We ran vdW-DF-cx on Pt substituting for S in beta-SO3 in P21/c (12.5% Pt) and found that its calculated gap between filled and empty levels is 0.538 eV. We ran HISS on the (100) face of In$_{3}$BiTe$_{4}$ in I4/mmm (slab thickness = 12.5 Å) and found that its calculated band gap is 0.00 eV.